Calculated properties

When Rb₂HgH₄ (Cmcm, no. 63) is calculated with r2SCANh, the net magnetic moment μ is 0.00 μB/atom.

We ran r2SCAN+rVV10 on NaInGeSe4 (I222) and found that its net magnetic moment μ is 0.00 μB/atom.

When Mg15Hf16ZrN32 (P-4m2) is calculated with r2SCAN meta-GGA, the theoretical Eg is 0.00 eV.

When the O vacancy in TiSn₂O₆ (P4̄2₁m, no. 113) is calculated with the study of a defect (r2SCAN, against HSE06's band edges, with one trapped carrier's self-interaction removed), the O vacancy formation energy under O-poor conditions with the Fermi level at mid-gap is -0.73 eV.

When Sc₂Hf₄Re₉Al₃ (R3̄m, no. 166) is calculated with r2SCAN meta-GGA, the volume is 16.9 Å³/atom.

When Hg₂Cd₅Zn₂Te₃Se₆ (I4̄m2, no. 119) is calculated with r2SCAN+rVV10, the theoretical direct gap Eg^dir is 0.23 eV.

We ran r2SCAN meta-GGA on Zr₄C₃S (P6₃/mmc, no. 194) and found that its mass density is 6.27 g/cm^3, its decomposition energy ΔEd (compound minus competing phases) is 12 meV atom⁻¹, its cohesive energy is 7.34 eV per atom and its density of states at the Fermi level is 0.23 per eV per atom.

When the Fe₃Al₃Si₂(011) surface (P1, no. 1) is calculated with r2SCAN meta-GGA, the surface energy σ is 1.78 J m-2.

We ran r2SCAN meta-GGA on RhIr₂ (P3̄m1, no. 164) and found that its B0 is 347 GPa.

When TaNb₃Fe₄Ru₄Al₄ (P4̄3m, no. 215) is calculated with r2SCAN meta-GGA, the net magnetic moment μ is 0.00 μB/atom.

We ran r2SCAN+rVV10 on Na₂Sr₄CuZn₃AlSi₅ (R3m, no. 160) and found that its net magnetic moment μ is 0.00 μB/atom.

When In₆Al₆SbAs₁₁ (P222₁, no. 17) is calculated with r2SCAN+rVV10, the volume is 25.7 Å³/atom.

When Bi₂Mg₄O₉ (P3̄c1, no. 165) is calculated with r2SCAN meta-GGA, the mass density is 6.35 g/cm^3, the decomposition energy ΔEd (compound minus competing phases) is -8 meV atom⁻¹ and the cohesive energy is 4.50 eV per atom.

When Si₂₄O₄₈(O₂) (R3m, no. 160) is calculated with HSE06 hybrid DFT, the theoretical Eg is 5.23 eV.

When Zn2InAsTe2 (P3m1) is calculated with r2SCAN+rVV10, the volume is 28.2 Å³/atom.

When TiAs2O7 (C2) is calculated with r2SCAN meta-GGA, the mass density is 4.05 g/cm^3 and the cohesive energy is 4.92 eV per atom.

We ran r2SCANh on YInO₃ (Pnma, no. 62) (nonmagnetic calculation) and found that its theoretical direct gap Eg^dir is 4.27 eV and its mass density is 6.52 g/cm^3.

We ran r2SCAN+rVV10 on SrHg₄TeS₄ (C2, no. 5) and found that its mass density is 7.15 g/cm^3, its decomposition energy ΔEd (compound minus competing phases) is 40 meV atom⁻¹ and its cohesive energy is 2.61 eV per atom.

We ran r2SCAN meta-GGA on Mg6Ta10C15 (Im-3m) and found that its volume is 11.5 Å³/atom.

We ran r2SCAN+rVV10 on TlLuO2 (R-3m) and found that its B0 is 106 GPa.

We ran r2SCAN+rVV10 on Bi4Sb3Br21 (R-3) and found that its mass density is 4.93 g/cm^3, its decomposition energy ΔEd (compound minus competing phases) is 11 meV atom⁻¹ and its cohesive energy is 2.52 eV per atom.

When Cd₂ZnBeTe₄ (I4̄, no. 82) is calculated with HSE06+D3, the theoretical Eg is 2.47 eV.

When CsBeSi₃P₅ (C2/c, no. 15) is calculated with r2SCAN meta-GGA, the theoretical Eg is 1.15 eV.

We ran r2SCAN meta-GGA on the neutral N vacancy in InSi₂N₃ (Cmc2₁, no. 36) and found that its total magnetic moment change ΔM upon vacancy formation is 1 μ_B.

We ran r2SCAN meta-GGA on GeTeO₅ (P2₁/c, no. 14) and found that its B0 is 143 GPa.

We ran r2SCAN meta-GGA on Cu3TaSe2S2 (Pmn21) and found that its mass density is 6.10 g/cm^3, its decomposition energy ΔEd (compound minus competing phases) is 113 meV atom⁻¹ and its cohesive energy is 4.37 eV per atom.

When Fe₆Sb₆O₁₇ (P4̄, no. 81) is calculated with r2SCAN+U, the volume is 14.5 Å³/atom.

We ran r2SCAN meta-GGA on the Ir₅Si₄(001) surface (P1̄, no. 2) and found that its surface energy σ is 1.73 J m-2.

We ran r2SCAN meta-GGA on the HfNi₆Si₄(202̄1) surface (P6̄m2, no. 187) (nonmagnetic calculation) and found that its surface energy σ is 1.88 J m-2.

We ran r2SCAN meta-GGA on PtIn₃ (Cmcm, no. 63) and found that its shear modulus is 33 GPa and its modulus of elasticity in tension is 88 GPa.

We ran r2SCAN+rVV10 on Sn(IO₃)₄ (P1̄, no. 2) and found that its B0 is 42 GPa.

We ran r2SCAN+rVV10 on Ba₇Bi₃O₂ (I4/mmm, no. 139) and found that its volume is 34.8 Å³/atom.